| Formula | System | Theory | Remark | Shortest O–H distance between the molecule and an inhibitor (O in the molecule, H in the inhibitor) [Å] | h(Mo) of the precursor above the uppermost heavy atom of the unperturbed layer [Å] | net molecular charge in the adsorbed state (Bader partitioning) [e] |
|---|---|---|---|---|---|---|
| bare TiN(100) surface | Mo(CO)6 adsorbed on a full inhibitor layer of ethanethiol (bound by EtSH → C2H5S* + ½ H2; 5.0 per nm²), lateral cell area: 1.78 nm² | r2SCAN+rVV10 | its electronic state is in doubt | 2.55 | 3.0 | -0.02 |